r2SCAN with spin–orbit coupling predicts that holes in BaF₆Pt (space group R-3m, rhombohedral) (remark: The holes are so heavy that they may hop rather than move in bands, which the calculation assumes) has a Seebeck coefficient α for a doping density of 1e+18/cm³ at 600 K of 834 μV/K, a Seebeck coefficient α for a doping density of 1e+19/cm³ at 600 K of 636 μV/K, a Seebeck coefficient α for a doping density of 1e+20/cm³ at 600 K of 437 μV/K and a Seebeck coefficient α for a doping density of 1e+21/cm³ at 600 K of 234 μV/K.

HSE06 with spin–orbit coupling predicts that conduction electrons in orthorhombic GeS₂ has a Seebeck coefficient α for a doping density of 1e+18/cm³ at 600 K of -697 μV/K, a Seebeck coefficient α for a doping density of 1e+19/cm³ at 600 K of -499 μV/K, a Seebeck coefficient α for a doping density of 1e+20/cm³ at 600 K of -302 μV/K and a Seebeck coefficient α for a doping density of 1e+21/cm³ at 600 K of -123 μV/K.

HSE06 with spin–orbit coupling gives conduction electrons in InS₂Tl-III a Seebeck coefficient α for a doping density of 1e+18/cm³ at 600 K of -499 μV/K, a Seebeck coefficient α for a doping density of 1e+19/cm³ at 600 K of -303 μV/K and a Seebeck coefficient α for a doping density of 1e+20/cm³ at 600 K of -127 μV/K.

HSE06 with spin–orbit coupling predicts that conduction electrons in K₂S₅Sn₂ (space group C2/c, monoclinic) has a Seebeck coefficient α for a doping density of 1e+18/cm³ at 600 K of -588 μV/K, a Seebeck coefficient α for a doping density of 1e+19/cm³ at 600 K of -394 μV/K, a Seebeck coefficient α for a doping density of 1e+20/cm³ at 600 K of -218 μV/K and a Seebeck coefficient α for a doping density of 1e+21/cm³ at 600 K of -69 μV/K.

HSE06 with spin–orbit coupling gives conduction electrons in open-framework Si (Si24) (space group Cmcm, orthorhombic) a Seebeck coefficient α for a doping density of 1e+18/cm³ at 600 K of -589 μV/K, a Seebeck coefficient α for a doping density of 1e+19/cm³ at 600 K of -391 μV/K, a Seebeck coefficient α for a doping density of 1e+20/cm³ at 600 K of -197 μV/K and a Seebeck coefficient α for a doping density of 1e+21/cm³ at 600 K of -61 μV/K.

r2SCAN with spin–orbit coupling gives electrons in Mg2ZnSeS2 (space group Cmc21) a Seebeck coefficient α for a doping density of 1e+18/cm³ at 600 K of -399 μV/K, a Seebeck coefficient α for a doping density of 1e+19/cm³ at 600 K of -209 μV/K and a Seebeck coefficient α for a doping density of 1e+20/cm³ at 600 K of -68 μV/K.

r2SCAN with spin–orbit coupling gives holes in AlInTe₂ (space group I4/mcm, tetragonal) (remark: The undoped crystal's own electrons and holes change the coefficient by 10 μV/K or more up to 10¹⁹ per cm³ at 300 K, up to 10¹⁹ at 600 K and up to 10²⁰ at 900 K, and the second set's often at heavier doping and lower temperature too. Those values hang on the gap, and on giving electrons and holes the same relaxation time. r2SCAN usually makes a gap too narrow. HSE06 gives these bands a gap of 0.18 eV) a Seebeck coefficient α for a doping density of 1e+18/cm³ at 600 K of 46 μV/K, a Seebeck coefficient α for a doping density of 1e+19/cm³ at 600 K of 99 μV/K, a Seebeck coefficient α for a doping density of 1e+20/cm³ at 600 K of 139 μV/K and a Seebeck coefficient α for a doping density of 1e+21/cm³ at 600 K of 34 μV/K.

r2SCAN with spin–orbit coupling gives holes in Mg₂N₃Ta (space group C2/c, monoclinic) a Seebeck coefficient α for a doping density of 1e+18/cm³ at 600 K of 543 μV/K, a Seebeck coefficient α for a doping density of 1e+19/cm³ at 600 K of 346 μV/K, a Seebeck coefficient α for a doping density of 1e+20/cm³ at 600 K of 165 μV/K and a Seebeck coefficient α for a doping density of 1e+21/cm³ at 600 K of 73 μV/K.